Computed values

r2SCAN run on amorphous form of InGaZnO₄, O atom (bonded to 1 In, 1 Ga and 2 Zn; 3.22 Å from the defect) at an O vacancy (charge +2; the missing O was bonded to 2 Ga and 1 Zn; nearest metals Ga at 2.3 Å, Zn at 2.6 Å, Ga at 3.0 Å, Ga at 3.4 Å and Zn at 3.4 Å) (remark: not checked against measurements; a learned potential made the glass; without the cell's charged background, about 0.2 eV higher per unit of positive charge; with the core hole its sign may differ) finished: initial-state contribution to the O 1s binding energy shift from the average over O atoms in the defect-free film = 0.76 eV, change in the atom's initial-state O 1s binding energy on introducing the defect = -0.03 eV